## BaSr3Ni2Bi2O12 (P-4m2)
r²SCAN results
remark: doubtful: the cell and its end members may not have kept one structure
energy of mixing from Ba2NiBiO6 and Sr2NiBiO6 in the Fm-3m structure: 1.532 meV/atom